Formula & Space group & Theory & Volume [Å³ per atom] \\
\hline
La$_{3}$Mg$_{7}$In$_{4}$ & Immm, no. 71 & r2SCAN+rVV10 & 26.2 \\
TaBe$_{2}$B$_{2}$ & I4/mmm, no. 139 & r²SCAN & 8.6 \\
YNb$_{2}$Al$_{4}$ & I4/mmm, no. 139 & r²SCAN & 18.5 \\
Y3Rh & Pnma & r²SCAN & 27.3 \\
RaZnOSe & Cmcm, no. 63 & HSE & 22.2 \\
Al$_{2}$GeSe & I-42d, no. 122 & HSE06+D3 & 22.9 \\
Mn$_{2}$InCr$_{3}$Se$_{8}$ & R-3m, no. 166 & r²SCAN & 22.6 \\
ordered AgAlTe$_{1.5}$Se$_{0.5}$ & C2, no. 5 & HSEsol & 28.2 \\